* β-Ga₂O₃, Zn_Ga–N_O center, q = +3, 4-coordinate Ga and 3-coordinate O sites, point group C1 (approximately Cs): PBEsol at r2SCAN's lattice mean distance from N to 2 O neighbours (for the defect's N) 1.373 Å
* reaction MoCp2Cl2* → Mo(cyclo[CCHCHCHCH])CpCl2* + H* on Mo(110) precovered with 6.8 Cl per nm², lateral cell area: 1.75 nm²: harmonic transition-state theory on rev-vdW-DF2 (remark: this method missed its lab check on clean surfaces' barriers; an adsorbed state may be short-lived; may be too fast, as any rise to the separated fragments isn't counted) log10 of the forward rate constant in s⁻¹ (200 °C) 5.4, log10 of the forward rate constant in s⁻¹ (300 °C) 6.6, log10 of the forward rate constant in s⁻¹ (400 °C) 7.4
* a-Si₃N₄ surface model with 4.3 NH₂ sites and 4.3 NH sites per nm², etch step (*N)2Si(OH)2 + H2O(g) → (*N)Si(OH)3 + *NH (H2O breaking the Si-N back bond, with a neighbouring group of the surface as the proton's relay; once the site has reacted with 1 H2O), Si center, neighbors before reaction O (1.65 Å), O (1.66 Å), N (1.74 Å) and N (1.74 Å), scission of the 1.74 Å bond, 1.16 nm² cell: RPBE//r2SCAN+rVV10 (remark: not checked against measurements; its edge-sharing tetrahedra may be unusually reactive; one patch of a glass that a learned potential made; one site of one small amorphous model; the surface is metastable, as it has a lower form) reaction energy (from the separated reactants to the product) -0.65 eV
* gallium aluminum phosphide (GaAl₃P₄) (#215), Na_Al center, chemically ordered alloy: DD-RSH-CAM distance from the Na atom to its nearest neighbour, Al (charge +3) 2.59 Å, displacement of the Na atom from the lattice site (charge +3) 2.13 Å, distance from the Na atom to its nearest neighbour, P (charge +1) 2.68 Å, displacement of the Na atom from the lattice site (charge +1) 0.16 Å, distance from the Na atom to its nearest neighbour, P (charge 0) 2.62 Å, displacement of the Na atom from the lattice site (charge 0) 0.25 Å
* IrH(PF₃)₃(ads) on P-precovered Ir(111) with an P areal density of 5.0 × 10^14 cm⁻², lateral cell area: 1.61 nm²: optB88-vdW//rev-vdW-DF2 (remark: the same calculation in rev-vdW-DF2 missed its lab check on clean surfaces) formation energy (against Ir(s), HF(g), PH3(g) and H2(g)) -7.21 eV, change in adsorption energy from the clean surface (positive if weaker) 1.50 eV
* cleavage of the Si–Ge bond by aqueous F⁻ in the SiH₂(OH)-Ge(SiH₃)₃ cluster model of SiGe, associative pathway, 3 additional explicit waters, etchant concentration 1 mol/L: B3LYP-D4/C-PCM (remark: this method missed its lab check; ωB97M-V's barriers for Ge and SiGe are far above those from measured etch rates) Gibbs energy rise at 25 °C (between the two points that set ωB97M-V's barrier) 51.5 kJ/mol
* gas-phase ligand-exchange reaction ZrCl₄ + GeH₄ → ZrHCl₃ + GeH₃Cl: ωB97X-D3(BJ) Zr-H distance (new bond in the first product) 1.82 Å, Zr-H Mayer bond order (new bond in the first product) 0.98, Hirshfeld charge on the Zr in the first product 0.64 e, Ge-Cl distance (new bond in the second product) 2.15 Å, Ge-Cl Mayer bond order (new bond in the second product) 1.01, Hirshfeld charge on the Ge in the second product 0.33 e
* amorphous HfO2 on amorphous In3GaZn2O8, Hf atom (bonded to 6 O at 1.98 to 2.28 Å; 3.0 Å from the defect's centre; 1.7 Å into the amorphous HfO2 from the interface) at N on O's site with added H (charge +6; 1.2 Å into the amorphous In3GaZn2O8 from the interface) in a stack: PBEsol ΔSCF on HSE06 geometries (remark: atoms' shifts narrowly missed their lab check; one small model of the interface; includes a wider rearrangement of the stack; atoms move off their sites; the frozen core made Hf's shifts 21% too large in test molecules) core-level Hf 4f binding-energy shift (relative to the mean line inside the amorphous HfO2 without the defect) 1.03 eV, initial-state part of the Hf 4f shift (relative to the mean line inside the amorphous HfO2 without the defect) 0.97 eV, final-state (screening) part of the Hf 4f shift (relative to the mean line inside the amorphous HfO2 without the defect) 0.06 eV
* gas-phase formation of SiHBr(CH₃)₂ and CH₄ from SiH(CH₃)₃ and HBr by protonolysis: CCSD(T)//ωB97X-D3(BJ) (remark: the same calculation in ωB97M-V missed its lab check on activation energies; its basis overbinds saddles with such heavy atoms, so the barrier is probably too low) activation enthalpy at 298 K (from separated reactants, singlet path) 145.7 kJ/mol
* hafnium zirconium oxide (HfZrO₄) (#7), Rh_Hf center, polar orthorhombic phase, Hf and Zr in alternate (001) planes, charge +1, spin 1, about C1 symmetry, nucleus: Rh with 6 O at 1.80 to 2.07 Å, part of the defect and with the most spin: HSE06 (remark: transition-metal guests' couplings missed their lab check; the orbital term is left out, and may be large) isotropic ¹⁰³Rh hyperfine coupling a 37.8 MHz, axial ¹⁰³Rh hyperfine coupling b (A∥ = a + 2b) -10.5 MHz
* θ-Al₂O₃, Mg_Al–Hf_Al center, ground-state configuration in each charge state: HSE06 (remark: the supercell may bias an open shell's anisotropy; not checked against measurements) lowest principal value of the elastic dipole (positive if it expands the crystal) (charge +1, Fermi level at the valence band top) 17.2 eV, middle principal value of the elastic dipole (positive if it expands the crystal) (charge +1, Fermi level at the valence band top) 23.1 eV, highest principal value of the elastic dipole (positive if it expands the crystal) (charge +1, Fermi level at the valence band top) 25.5 eV
* the aqueous cleavage of the Si-N bond of Si(NH2)(OH)2-NHSiH3 (a cluster model of silicon nitride) by two HF, 3 further explicit waters, etchant at 1 mol/L, its parts already together, associative path: ωB97M-V/C-PCM//B3LYP-D4 (remark: this method missed its lab check; the change with temperature is unreliable; probably overstates the barrier, as another protonated group would leave first; ωB97M-V's Si-N barriers are far below those from measured etch rates) log10 of the Eyring rate per bond in s⁻¹ (80 °C, 1 mol/L of preassociated etchant) 7.3